Computed values

[RPBE-D3//r2SCAN+rVV10] atomic Br adsorbed on hydroxylated monoclinic HfO2(-111), with 2.3 terminal OH and 2.3 bridging OH per nm², coverage of 0.76 × 10¹⁴ cm⁻² (remark: not checked against measurements): E_ads (negative for stable adsorption) = -0.84 eV, adsorption energy with respect to 1/2 Br2(g) = 0.28 eV
[optB88-vdW//rev-vdW-DF2] Cl(ads) on Mo(111) (remark: the same calculation in rev-vdW-DF2 missed its lab check): adsorption energy (negative values indicate binding) = -4.38 eV, energy of formation from HCl(g) and H2(g) = -2.18 eV
[ωB97M-V//r2SCAN+rVV10] acetic acid adsorbed on amorphous SiO2 with 4.1 OH per nm², coverage 0.69 per nm², intact (remark: the same calculation in r2SCAN+rVV10 missed its lab check; one small patch, and a learned potential made the glass; the surface is metastable, as it has a lower form): E_ads (negative for stable adsorption) = -1.06 eV
[HSE06-D3//r2SCAN+rVV10] HfI4 adsorbed on Si(100)-(2×1), with one OH and one H on each dimer, and every OH on the same side of the row, coverage 0.85 per nm², intact (remark: not checked against measurements): E_ads (negative for stable adsorption) = -1.46 eV